Simulation summary

According to DFT-r2SCAN, MoRu$_2$IrAl$_2$ in I4mm, #107 has a ρ$_{calc}$ of 10.98 g cm⁻³, a mean nearest-neighbour (NN) spacing of 2.589 Å, a lattice parameter a of 4.187 Å, a c-axis lattice parameter of 18.79 Å, a mean Ir–neighbor distance (13 nearest neighbors) of 2.748 Å and a mean Ru–neighbor distance (13 nearest neighbors) of 2.754 Å.